Calculated properties

Q: What does DFT-r2SCAN give for orthorhombic SrLa5Zn6 (Cmmm)?
A: The second-order elastic constant C11 is 83.5 GPa, the second-order elastic constant C12 is 19.3 GPa, the second-order elastic constant C13 is 34.5 GPa, the second-order elastic constant C22 is 83.7 GPa, the second-order elastic constant C23 is 33.5 GPa and the second-order elastic constant C33 is 67.3 GPa.

Task: estimate the DFT-r2SCAN result for hexagonal W2N (P63/mmc).
Answer: second-order elastic constant C11 550 GPa, second-order elastic constant C12 334 GPa, second-order elastic constant C13 216 GPa, second-order elastic constant C33 742 GPa and second-order elastic constant C44 135 GPa

Task: estimate the DFT-r2SCAN result for triclinic Ni2Pd13 (P-1).
Answer: second-order elastic constant C24 4.7 GPa, second-order elastic constant C25 -1.8 GPa, second-order elastic constant C26 -6.4 GPa, second-order elastic constant C34 -0.2 GPa, second-order elastic constant C35 -3.4 GPa and second-order elastic constant C36 21.7 GPa

Task: estimate the r2SCAN+U+rVV10 result for C2H6NiO6 (P21/c).
Answer: second-order elastic constant C44 20.8 GPa, second-order elastic constant C55 16.5 GPa, second-order elastic constant C66 21.3 GPa, second-order elastic constant C15 -8.0 GPa, second-order elastic constant C25 -2.6 GPa and second-order elastic constant C35 -0.2 GPa

Q: What does DFT-r2SCAN give for orthorhombic La3Pt2Cu2Si4 (Immm)?
A: The second-order elastic constant C11 is 183 GPa, the second-order elastic constant C12 is 46.4 GPa, the second-order elastic constant C13 is 81.5 GPa, the second-order elastic constant C22 is 155 GPa, the second-order elastic constant C23 is 89.5 GPa and the second-order elastic constant C33 is 183 GPa.

Task: estimate the r2SCAN+rVV10 result for monoclinic ordered PtTe1.5Se0.5 (C2/m).
Answer: second-order elastic constant C44 66.3 GPa, second-order elastic constant C55 40.3 GPa, second-order elastic constant C66 21.1 GPa, second-order elastic constant C15 35.9 GPa, second-order elastic constant C25 3.0 GPa and second-order elastic constant C35 28.0 GPa

Task: estimate the DFT-r2SCAN result for Ni4PdPt (Pmmm).
Answer: second-order elastic constant C44 106 GPa, second-order elastic constant C55 67.6 GPa and second-order elastic constant C66 124 GPa

Q: What does DFT-r2SCAN give for orthorhombic HfZn5 (Cmmm)?
A: The second-order elastic constant C11 is 183 GPa, the second-order elastic constant C12 is 89.0 GPa, the second-order elastic constant C13 is 48.9 GPa, the second-order elastic constant C22 is 147 GPa, the second-order elastic constant C23 is 77.0 GPa and the second-order elastic constant C33 is 190 GPa.